* W in No. 229, [011̄] step (for a miscut toward (111)) on the (211) surface, unreconstructed, one layer high: RPBE on rescaled PBEsol geometries (remark: the same calculation in r2SCAN+rVV10 missed its lab check; not converged with the slab's thickness or the k-mesh; depends on the convention for the terraces' area, here their perpendicular projection) step energy per unit length normalized to that of the step along [1̄11] 1.29, E_step per unit length (extrapolated to L → ∞ from terrace widths L = 6.4–14.6 Å) 89.3 meV/Å
* Pt in No. 225, close-packed A-step edge (square microfacet) on the (111) face, unreconstructed, one layer high: LDA on rescaled PBEsol geometries (remark: the same calculation in r2SCAN+rVV10 missed its lab check) E_step/E_step(B) (energies per length, close-packed B step with a triangular microfacet) 1.28, E_step per unit length (extrapolated to L → ∞ from terrace widths L = 6.4–13.6 Å) 139.5 meV/Å